Calculated properties

Crystal	Symmetry	Method	Remark	Result
BeZn2S3	Imm2	GGA-PBEsol	-	volumetric mass density 3.763 g/cm3; average nearest-neighbor distance ⟨dNN⟩ 2.171 Å; a-axis lattice constant 3.651 Å; lattice parameter b 10.96 Å; cell length c 5.203 Å; average of the 4 shortest interatomic distances from the Be site 2.120 Å
gupeiite (triiron silicide)	-	PBEsol+DMFT	-	maximum PM-phase persistent d-shell moment 2.359 Bohr magnetons; max. d-shell μ_inst 2.619 Bohr magnetons
Sc2O2IBr	C2/m, #12	LDA	doubtful: it includes the strain energy of another functional's geometry	E_f -3.04 eV atom⁻¹
BiPTe2S	P2/m	PET-MAD-S 1.6+D3(BJ) (machine-learned potential)	-	lowest q = 0 optical phonon frequency ν_opt (minus sign if imaginary) -87.82 1/cm